Compound & Symmetry & System & Functional & Atomic volume [Å^3/atom] \\
\hline
OF2 & I41/amd & at 1 GPa & HSE06+D3 & 15.2 \\
BaSr$_{5}$SSe$_{3}$Te$_{2}$ & Cm, no. 8 & [100] axis strained uniaxially by -2.4% & r2SCAN & 33.0 \\